First-principles data

MnTeO4 in P2/c by r2SCAN+U -> formation energy per atom -1.51 eV atom⁻¹
Hf2SiSe2 in R-3m by Meep, on r2SCAN+rVV10 -> WGP extinction ratio at 365 nm 20.1 dB, wire-grid polarizer transmittance at 365 nm 69 %
Ra2PrInTe5 in Cmc2_1 by r2SCAN+rVV10 -> volumetric mass density 6.39 g/cm3, formation energy with respect to competing phases -18 meV/atom
Ba3Sr4O7 in R-3m by r2SCAN meta-GGA -> bulk modulus K 85 GPa